Calculated properties

compound	symmetry	case	theory	remark	result
CsWH₂Cl₈	P-1	-	r2SCAN+U+rVV10	-	minimum H–Cl interatomic distance 1.31 angstrom; minimum W–Cl interatomic distance 2.32 angstrom; minimum Cs–Cl interatomic distance 3.58 angstrom
chalcopyrite CuAlS2	I-42d	interstitial Cu	r2SCAN with HSE06 band edges	further charges may be stable	E_ZPL (hole capture, initial charge -1) 2.42 eV; lattice relaxation energy for hole capture by the -1 charge state 0.51 eV; average vibrational quantum for hole capture by a center of charge -1 34 meV; Huang–Rhys factor (lower bound) for hole capture in the -1 charge state 14.9; classical hole capture barrier from the configuration coordinate diagram (initial charge -1) 1.78 eV; luminescence peak if a centre of charge -1 captures a hole radiatively 1.91 eV
stibioclaudetite (SbAsO3)	P21/c	interstitial H, in the growth that favours it most	r2SCAN+rVV10 with HSE06 band edges	-	E_f(q = +1, EF = E_VBM) -1.16 eV; E_f(q = 0, EF = E_VBM) 2.04 eV; E_f(q = -1, EF = E_VBM) 4.96 eV
BaHf(BO3)2	R-3c	B vacancy	r2SCAN with HSE06 band edges	further charges may be stable	PL FWHM (300 K, electron capture, initial charge -2) 0.73 eV
AgZnInTe₃	Cm	In_Zn, in the growth limit that most favours this defect	r2SCAN+rVV10 with HSE06 band edges	-	E_f(q = +1, EF = E_VBM) -0.21 eV; E_f(q = 0, EF = E_VBM) 0.80 eV; E_f(q = -1, EF = E_VBM) 2.27 eV
zirconium molybdate	C2/m	Oᵢ	HSE	-	charge-state transition level (0/+) referenced to the VBM 1.63 eV; charge-state transition level (0/+) under the CBM 2.80 eV; charge-state transition level (2-/0) referenced to the VBM 2.80 eV; charge-state transition level (2-/0) under the CBM 1.63 eV
monoclinic HfO2	P21/c	Sn on Hf's site next to W on Hf's site	PBE0	-	charge-state transition level (+/2+) referenced to the VBM 3.31 eV; charge-state transition level (0/+) referenced to the VBM 3.91 eV; charge-state transition level (2-/0) referenced to the VBM 4.88 eV; charge-state transition level (3-/2-) referenced to the VBM 5.84 eV
CaSnO3	R-3	Ca on Sn's site	r2SCAN with HSE06 band edges	further charges may be stable	number of unpaired electrons (q = 0) 0.00; number of unpaired electrons (q = -1) 1; number of unpaired electrons (q = -2) 0.00
NiCoTe4	P2/m	-	r2SCAN+rVV10	-	area-normalized exfoliation energy 35.8 meV Å⁻²; exfoliation energy per atom 151 meV atom⁻¹; monolayer density of states at the Fermi level 0.29 per eV per atom; monolayer work function 5.03 eV; monolayer thickness t (top to bottom atomic plane) 2.86 angstrom
Ti₃Sn (110)	Cmcm	outermost layer Ti, subsurface Sn	r²SCAN	-	tensile surface stress τ averaged over in-plane directions 1.3 N/m
LiTbSe2	R-3m	Tb vacancy	r2SCAN with HSE06 band edges	further charges may be stable	zero-phonon line for electron capture in charge state +1 1.25 eV; reorganization energy for electron capture by the q = +1 defect 1.19 eV; average phonon energy for electron capture in charge state +1 13 meV; S (Huang–Rhys, lower bound) for e⁻ capture at q = +1 94.7; classical nonradiative multiphonon (NMP) barrier for electron capture in charge state +1 0.00 eV
Mg₂GeS₄	Pnma	Al_Ge, in the growth limit that most favours this defect	r2SCAN with HSE06 band edges	-	E_form (EF at midgap) 0.07 eV
GeNTe	C2/m	(023) surface, ending in half a plane of Te over Ge, Ge, 2 Te and Ge, from the bulk band edges	HSE	-	ionization energy 4.4 eV
Sr₂YSbO₆ (11-20)	R-3	outermost layer O, subsurface O and O	r²SCAN	-	surface relaxation Δz of the outer O atoms (relative to the slab center, outward positive) -0.40 angstrom
CoNi₃ (012)	Pmmm	outermost layer CoNi₃, subsurface CoNi₃	r²SCAN	-	Ni magnetic moment (topmost sites, within atomic spheres) 0.83 μB; Co magnetic moment (topmost sites, within atomic spheres) 2.03 μB
behierite (tantalum borate)	-	(112) slab, outermost layer O, subsurface O and TaB	r²SCAN	-	energy of occupied surface states above the valence band maximum 0.24 eV; tensile surface stress τ averaged over in-plane directions 2.9 N/m
Ba₃Bi₂Se₆ (010)	C2/m	outermost layer Ba₃Bi₂Se₆, subsurface Ba₃Bi₂Se₆, from the bulk band edges	r2SCAN+rVV10	-	conduction band minimum below the vacuum level 3.8 eV
LuV0.5Rh0.5O3	Pnma	random alloy	r2SCAN+U	-	volume 11 A^3/atom
Hf(Se₁₋ₓOₓ)₂ (x = 0.074)	P-3m1	chemically disordered alloy	HSE	The cell didn't keep the structure that is given, since its atoms moved up to 0.9 Å from their sites, so its values are those of a distorted form	computed band-gap energy 1.3 eV
CsNiI₃ (10-11)	P6₃/mmc	outermost layer a half layer of I, subsurface Ni and, on the other side, outermost layer a half layer of I, subsurface CsI	r2SCAN+U+rVV10	-	averaged surface energy E_surf 0.25 J/m^2; tensile surface stress averaged over both faces and all in-plane directions 0.2 N/m
TiFeRuSi	F-43m	Hᵢ	HSE	-	charge-state transition level (0/+) referenced to the VBM 0.84 eV; charge-state transition level (0/+) under the CBM 0.53 eV
AgMg₂GaSe₄ (101)	I-42m	outermost layer a half layer of Ag, subsurface Se, from the bulk band edges	HSE	-	ionization energy 6.3 eV
monoclinic GaTe	C2/m	O on Te's site, site 4i at 0.34 0 0.32, in the growth that favours it most	r2SCAN+rVV10 with HSE06 band edges	-	E_f(q = 0, EF = E_VBM) 1.29 eV; E_f(q = -1, EF = E_VBM) 2.94 eV; E_f(q = -2, EF = E_VBM) 4.22 eV
MgHgZn₂Se₄	I-42m	Zn_Mg, in the growth limit that most favours this defect	r2SCAN+rVV10 with HSE06 band edges	-	E_form (EF at midgap) -0.06 eV